Compound & Space group & Functional & Remark & Theoretical band gap [eV] & expt. \\
\hline
Sm2Ti2O5S2 & I4/mmm & MS2 & 4f levels left out & 1.19 & band gap = 2.0 eV \\